Simulation summary

Crystal & System & Theory & Remark & Result \\
\hline
Ti(OMe)4 adsorbed on α-quartz SiO2(0001) with 9.7 geminal silanols per nm² & coverage 0.70 per nm², intact & r2SCAN+rVV10 & - & surface preparation energy (distortion to the adsorption geometry) 0.33 eV; adsorbate deformation energy 0.34 eV; interaction term of the adsorption energy, with adsorbate and surface in their deformed geometries -1.72 eV; non-local dispersion part of the adsorption energy -0.48 eV \\
SiMe3(NMe2) adsorbed on bare monoclinic HfO2(-111) & 0.76 intact molecules per nm² & r2SCAN+rVV10 & - & surface preparation energy (distortion to the adsorption geometry) 0.22 eV; adsorbate deformation energy 0.28 eV; interaction term of the adsorption energy, with adsorbate and surface in their deformed geometries -1.92 eV; non-local dispersion part of the adsorption energy -0.58 eV \\
SO2 adsorbed on Si(100)-(2×1), with one H on each dimer atom & coverage 0.85 per nm², intact & r2SCAN+rVV10 & at best metastable, as a reacted form is lower in r2SCAN+rVV10 & surface preparation energy (distortion to the adsorption geometry) 0.01 eV; adsorbate deformation energy 0.00 eV; interaction term of the adsorption energy, with adsorbate and surface in their deformed geometries -0.26 eV; non-local dispersion part of the adsorption energy -0.16 eV; change in vibrational zero-point energy (ZPE) due to adsorption 0.02 eV; highest harmonic wavenumber of the adsorbate 1342 cm-1 \\
neopentane adsorbed on hydroxylated α-Al2O3(0001), with 15.3 bridging OH per nm² & 0.73 intact molecules per nm² & r2SCAN+rVV10 & - & surface preparation energy (distortion to the adsorption geometry) 0.01 eV; adsorbate deformation energy 0.01 eV; interaction term of the adsorption energy, with adsorbate and surface in their deformed geometries -0.40 eV; non-local dispersion part of the adsorption energy -0.26 eV \\